Computed values

Cd2As2O7 in P-1, No. 2
functional: r²SCAN-L
hole effective mass (harmonic mean over directions): 2.095 m_e
median energy of optical transitions: 8.684 eV

InBiS in C2/m, No. 12
functional: MS1
hole effective mass (harmonic mean over directions): 0.187 m_e